First-principles data

When CdPbAs2 (space group I-42d) is calculated with GGA-PBEsol, the bulk modulus K is 49 GPa.